Calculated properties

1. Mo1 Se1 Te1 (space group No. 187), with -2.4% equibiaxial strain applied parallel to (0001): AM05 theoretical largest energy gap near the Fermi level 0.368 eV, theoretical HOMO-LUMO gap 0.368 eV
2. Al2 C1 Fe6 (space group No. 123), $\mathrm{Mo_{Fe}}$ defect (14-fold site), site fraction 1/24: r2SCAN meta-GGA DOS within ~0.4 eV of E$_F$ 0.634 states/eV per atom, spin polarisation in the vicinity of the Fermi level -37.91 %, total spin moment per cell 49.89 μ_B, maximum local spin moment 2.696 μ_B
3. Pt2 Se6 Zr1 (space group No. 164), $\mathrm{I_{Se}}$ defect (site 2 of 3), site fraction 1/24: r2SCAN+D3(BJ) (remark: doubtful: the reference from which the result counts may be unsound) substitution energy 0.71 eV
4. Ge1 N8 Si5 (space group No. 6), $\mathrm{S_{N}}$ defect (site 1 of 8), site fraction 1/24: DFT-LDA (remark: doubtful) length of lattice vector c 7.790 Å